Simulation summary

| compound | symmetry | method | CIE L* | redness (a*) | CIELAB yellow-blue coordinate b* | CIELAB chroma C* |
|---|---|---|---|---|---|---|
| ScZn3 | #225 | DFT (r2SCAN) | 76 | 4 | 2 | 4 |